DFT results

| Compound | Space group | Case | Theory | Remark | Result |
|---|---|---|---|---|---|
| Al(acac)(CH3) adsorbed on Al/Cu-terminated θ-CuAl2(101) | - | acac: acetylacetonate | optB88-vdW//rev-vdW-DF2 | the same calculation in rev-vdW-DF2 missed its lab check | formation energy referenced to solid Al and gas-phase CH4, H2O and H2 2.32 eV |
| SiBr2I2–MoSi2(110) adsorption system (tetragonal substrate, molybdenum/silicon surface termination) | - | - | detailed balance with unit sticking on optB88-vdW//rev-vdW-DF2 | the same calculation in rev-vdW-DF2 missed its lab check on binding energies | log₁₀ of the desorption rate coefficient in s⁻¹ at 200 °C -13.8; log₁₀ of the desorption rate coefficient in s⁻¹ at 300 °C -8.4; log₁₀ of the desorption rate coefficient in s⁻¹ at 400 °C -4.7 |
| (2×1) Ge(100) with one bromine atom chemisorbed on each atom of the surface dimers | - | etch step (*Ge)GeBr3 + HBr(g) → *GeH + GeBr4(g) (HBr breaking the last Ge-Ge back bond; once the site has reacted with 2 HBr), 1.28 nm² surface cell | HSE06-D3(BJ)//r2SCAN+rVV10 with a ωB97M-V cluster correction | not checked against measurements; includes the strain of a crowded layer | pre-reaction adsorption energy (negative = favorable) -0.20 eV |
| Sn at the coincidence interface of Cu(001) with TiN(001) | - | one solute atom per 0.83 nm², matched at 13:9 surface cells, rotated by 33.7°, TiN strained by 1.5% and 1.5% | RPBE | not checked against measurements; an idealized interface, with no sites tried inside the TiN | ΔE_seg for the most stable segregation site, bulk Cu substitutional reference (negative = attractive) -0.72 eV |
| AlAu | P21/m, monoclinic | aluminum vacancy complexed with nitrogen at an interstitial site, V_Al on 2e, nearest neighbor of the site Au at 2.61 Å, monoclinic β = 92° | PBEsol + defect scattering theory | not checked against measurements; a host atom left its site as it relaxed; may depend on the cell's size; only metastable, as the same atoms are lower as a pair | orientationally averaged specific residual resistivity (dilute limit) 31.8 μΩ cm per at.% |
| clean MgO(100) surface | - | one impact of a neutral 35 eV Ar atom, incident along the normal, aimed at a point 0.1 Å from the highest Mg atom, on a line that passes 0.10 Å from Mg at the top and 0.09 Å from O 2.1 Å below the top, slab at 0 K | r2SCAN molecular dynamics | not checked against measurements; one trajectory, not a mean | polar emission angle of reflected argon, measured from the target normal 6 degrees; angle between the incoming and outgoing velocity vectors of the reflected argon 174 degrees |
| 4H-CSi | - | carbon vacancy complexed with a substitutional phosphorus impurity at the carbon site, hk configuration on C sites, total magnetic moment 0 μ_B for q = +1 and 1 μ_B for q = 0 | HISS | one charge is never the lowest (negative U); such values missed their lab check | emission linewidth at 0 K for electron capture by the +1 charge state 0.36 eV; photoluminescence linewidth at 0 K for recombination of a valence-band hole with the defect in charge state 0 0.42 eV |
| α-cristobalite SiO2(101) with 4.9 single silanols per nm² | - | etch step (*O)SiF3 + HCOOH(g) → *OH + SiF3(OCHO)(g) (HCOOH breaking the last Si-O back bond; once the site has reacted with 2 HF), 1.63 nm² cell | r2SCAN+rVV10 | - | calculated electronic gap of the starting thin slab model, counting surface states 6.63 eV; calculated thin-slab band gap including surface states after the reaction step and removal of any gaseous product 6.48 eV |